[r²SCAN+rVV10] W (110), bare, reaction Hf(NMe2)4 → C8H23HfN4* + H* (by C-H scission; Hf(NMe2)4 = tetrakis(dimethylamido)hafnium) at a full inhibitor layer of butanoic acid (bound by nPrCOOH → C4H7O* + O* + ½ H2; 4.0 per nm²), less one molecule per cell,, 1.48 nm² cell: Bader partial charge on the reacting W atom in the transition-state structure = 0.47 e, Bader partial charge on the reacting C atom in the transition-state structure = 0.59 e, Bader partial charge on the reacting H atom in the transition-state structure = -0.33 e